Calculated properties

r2SCAN+rVV10 predicts that Rh2PtTe6 [P-31m, No. 162] has a resistivity–mean free path product along the worst axis of 25.6 ×10⁻¹⁶ Ω m². DFT (r2SCAN) predicts that Sr2AuIn5 [Cmcm] has an ε_2^inter(3 eV) of 13 and an ε_2^inter(5 eV) of 3.4. DFT (r2SCAN) gives SnInBa [P3m1, No. 156] a Ba 5p orbital occupancy per atom of 6.0, an occupied Ba 5p band centre relative to E_F of -14.06 eV, an In 5s orbital occupancy per atom of 1.3, an occupied In 5s band centre relative to E_F of -5.75 eV, an In 5p orbital occupancy per atom of 2.5 and an occupied In 5p band centre relative to E_F of -2.46 eV. r2SCAN+rVV10 gives C15H8ClFO2 [P-1] a hydrostatic pressure coefficient of the energy gap of -73.5 meV/GPa, a calculated ∂E_g/∂(ln V) of 0.96 eV, a calculated change in the smallest direct energy gap per unit volumetric strain of 0.88 eV and a K of 13.1 GPa. DFT (r2SCAN) gives Ba2Mg3Ag2 [C2/m] a Ba-site V_zz of 0.68 ×10²¹ V/m², an EFG asymmetry parameter η at the Ba site of 0.21, a magnitude of the Ba quadrupole coupling constant of 3.89 MHz, a highest Ba NQR frequency of 1.96 MHz, an Ag-site V_zz of 6.40 ×10²¹ V/m² and an EFG asymmetry parameter η at the Ag site of 0.72. DFT (r2SCAN) gives Ru3Nd2Ge5 [Ibam, No. 72] an unscreened Drude plasma frequency ħω_p of 1.53 eV, a minimum unscreened plasma energy over polarizations of 0.97 eV, a ħω of the lowest plasmon of 17.30 eV, an absorptance averaged over the solar spectrum in the opaque limit of 51 %, a daylight transmission at 10 nm thickness of 26 % and a spectral extent of optical hyperbolicity of 0.00 eV. r2SCAN+rVV10 predicts that TaCu2CsS4 [Ama2, No. 40] has a calculated minimum direct band gap with spin-orbit coupling of 2.35 eV. DFT (r2SCAN) predicts that Pu2Pt4GaSi3 [P-4m2] has a Drude plasma frequency of 2.93 eV, a √⟨v_F²⟩ of 2.81 ×10⁵ m/s, a ρ_0λ product of 19.6 ×10⁻¹⁶ Ω m², a min. plasma freq. of 1.69 eV, a plasma frequency along the direction where it is highest of 3.39 eV and a best-axis ρλ of 15.5 ×10⁻¹⁶ Ω m².